Crystal; Symmetry; Method; Remark; Energy of formation [eV per atom]
NiCu3; R-3m, No. 166; DFT-HSE06; -; 0.1
MgSbS; Pmn21, No. 31; DFT-HSE06; doubtful: it includes the strain energy of another functional's geometry; -0.6
PtCa2O4; Pbam, No. 55; DFT-HSE06; -; -2.0
Hf3C2N; P-3m1; SevenNet-0 (machine-learned potential); -; -1.3